Computed values

Calculations on Gd3PdRh5In3 (Imm2) with PET-OMat-S (machine-learned potential) (remark: doubtful: the cell and its end members may not have kept one structure) yield an energy relative to the composition-weighted average of GdPd2In and GdRh2In in their Fm-3m forms of 7.036 meV per atom.

With HSE06, we obtain for Gd3Pd2Rh4In3 (Imm2) (remark: doubtful: the cell and its end members may not have kept one structure) an energy relative to the composition-weighted average of GdPd2In and GdRh2In in their Fm-3m forms of 38.93 meV per atom.